DFT results

| crystal | space group | method | remark | energy of mixing from AuAgIn4 and AuAgSn4 in the P4/mmm structure [meV/atom] |
|---|---|---|---|---|
| Au2Ag2In3Sn5 | Fmm2, no. 42 | TM | doubtful: it includes the strain energy of another functional's geometry | -6.623 |